Simulation summary

At the DD-r2SCAN level, a Na_Hf center in baddeleyite-type HfO2 (spin-polarized, total moment 0 μB at charge state -1 and 1 μB at charge state -2) (remark: one charge is never the lowest (negative U); the carrier changes its orbital on the way; one vibration describes it poorly; from an extrapolated curve; such barriers missed their lab check, and real ones can be far lower) shows a classical thermal barrier for electron capture from the 1D configuration-coordinate model, starting charge state -1 of 0.02 eV and a Marcus barrier for electron capture in charge state -1 of 0.04 eV.
At the HISS level, a vacancy of Ga next to interstitial H in InGaZnO4 in P2/m (with its cations ordered, net spin 1 μB at charge +1 and 0 μB at charge 0) (remark: one charge is never the lowest (negative U); such barriers missed their lab check, and real ones can be far lower) shows a classical thermal barrier for electron capture from the 1D configuration-coordinate model, starting charge state +1 of 0.03 eV, a Marcus barrier for electron capture in charge state +1 of 0.04 eV and a Marcus-theory energy barrier to hole capture, initial charge 0 of 0.02 eV.
At the DD-r2SCAN level, a Hg_Si center in beta-Si3N4 (spin-polarized, total moment 1 μB at charge state -1 and 0 μB at charge state -2) (remark: from an extrapolated curve; such barriers missed their lab check, and real ones can be far lower) shows a classical h⁺ capture barrier (CCD curve crossing, q_initial = -2) of 1.25 eV.
According to DD-r2SCAN, Se on O's site in α-quartz SiO2 in P3221 (net spin 1 μB at charge +1 and 0 μB at charge 0) (remark: such barriers missed their lab check, and real ones can be far lower) has a classical h⁺ capture barrier (CCD curve crossing, q_initial = 0) of 1.87 eV and a Marcus-theory energy barrier to hole capture, initial charge 0 of 1.65 eV.
According to DD-r2SCAN, a Re_Si center in diamond cubic Si (spin-polarized, total moment 2 μB at charge state +1 and 1 μB at charge state 0) (remark: such barriers missed their lab check, and real ones can be far lower) has a classical h⁺ capture barrier (CCD curve crossing, q_initial = 0) of 0.00 eV and a Marcus-theory energy barrier to hole capture, initial charge 0 of 0.00 eV.
At the HISS level, a vacancy of Si in 3C-SiC in F-43m (net spin 1 μB at charge +1 and 0 μB at charge 0) (remark: the same atoms are lower as another defect; may be a broken-symmetry spin state; the spin is unsure; such barriers missed their lab check, and real ones can be far lower) shows a classical h⁺ capture barrier (CCD curve crossing, q_initial = 0) of 0.05 eV.
At the r²SCAN level, the (H_i + Li_Ga) complex in wurtzite GaN (spin-polarized, total moment 1 μB at charge state 0 and 0 μB at charge state -1) (remark: from an extrapolated curve; such barriers missed their lab check, and real ones can be far lower) shows a classical h⁺ capture barrier (CCD curve crossing, q_initial = -1) of 0.00 eV and a Marcus-theory energy barrier to hole capture, initial charge -1 of 0.00 eV.
According to HSE, a Pt_Ga center in beta-Ga2O3 (at the Ga site with 6 O neighbors (average distance 2.00 Å), spin moment 1 μB in the 0 charge state and 0 μB in the -1 charge state) (remark: a lower electronic state was found; the carrier changes its orbital on the way; the host also self-traps holes; such barriers missed their lab check, and real ones can be far lower) has a classical h⁺ capture barrier (CCD curve crossing, q_initial = -1) of 1.74 eV and a Marcus-theory energy barrier to hole capture, initial charge -1 of 1.19 eV.
According to r²SCAN, interstitial vanadium in zincblende SiGe (ordered compound, not a random alloy, M_tot(q = +1) = 4 μB, M_tot(q = 0) = 3 μB, q = 0 in a local, not global, energy minimum) (remark: a lower electronic state was found; the carrier changes its orbital on the way; such barriers missed their lab check, and real ones can be far lower) has a classical thermal barrier for electron capture from the 1D configuration-coordinate model, starting charge state +1 of 0.00 eV, a Marcus barrier for electron capture in charge state +1 of 0.00 eV and a classical h⁺ capture barrier (CCD curve crossing, q_initial = 0) of 1.87 eV.
According to HISS, Ca on Zr's site in monoclinic ZrO2 in P21/c (net spin 1 μB at charge -1 and 0 μB at charge -2) (remark: one charge is never the lowest (negative U); such barriers missed their lab check, and real ones can be far lower) has a classical thermal barrier for electron capture from the 1D configuration-coordinate model, starting charge state -1 of 2.00 eV.